{"formula": "Sc3Ir2Ag", "sg": "P4/mmm", "xc": "r2SCAN", "states at the Fermi level per eV per atom of its element (Sc 3d)": 0.42, "states at the Fermi level per eV per atom of its element (Ir 5d)": 0.21, "states at the Fermi level per eV per atom of its element (Ag 4d)": 0.054}